r2SCAN+rVV10 run on Ag2HgSnS4 (No. 31) finished: G = 12 GPa, Young's modulus = 34 GPa
r2SCAN meta-GGA run on Y6TaO12 (No. 148) finished: difference in %R between polarizations (λ = 555 nm) = 0 points